formula  space group  functional  formation enthalpy [eV per atom]
Zr₂Fe₃W  R3̄m  r2SCAN meta-GGA  -0.07
KNaCu₂Se₂  P3̄m1  HSE06 hybrid DFT  -0.82